harmonic transition-state theory on r2SCAN+rVV10//rev-vdW-DF2 run on reaction Ru(PhEt)(chd)* → Ru(cyclo[C(CH2CH2)CHCHCHCHCH])(chd)* + H* on Ru(10-15), PhEt: ethylbenzene, chd: 1,3-cyclohexadiene (remark: the same calculation in rev-vdW-DF2 missed its lab check on barriers; a bond is so stretched that an adsorbate may be little more than its pieces; an adsorbate's ring lies on the surface, and has nearly left its metal) finished: log10 of the forward rate constant in s⁻¹ at 200 °C = 8.2, log10 of the forward rate constant in s⁻¹ at 300 °C = 8.9, log10 of the forward rate constant in s⁻¹ at 400 °C = 9.4
harmonic transition-state theory on RPBE//rev-vdW-DF2 run on H* + SiF* → Si* + HF* on Rh(100) finished: log10 of the forward reaction rate per site in s⁻¹ at unit coverages and 200 °C = -9.6, log10 of the forward reaction rate per site in s⁻¹ at unit coverages and 300 °C = -5.6, log10 of the forward reaction rate per site in s⁻¹ at unit coverages and 400 °C = -2.8, log10 of the reverse rate constant in s⁻¹ at 300 °C, per site at unit coverages = 8.7
harmonic transition-state theory on RPBE//rev-vdW-DF2 run on the reaction IrH(PF3)4* → IrH(PF3)3* + PF3* on Ir(111) precovered with 5.0 P per nm², 1.61 nm² cell (remark: the reactant is unbound in this method, so this means little) finished: log10 of the forward rate constant in s⁻¹ at 200 °C = -2.4, log10 of the forward rate constant in s⁻¹ at 300 °C = 0.3, log10 of the forward rate constant in s⁻¹ at 400 °C = 2.2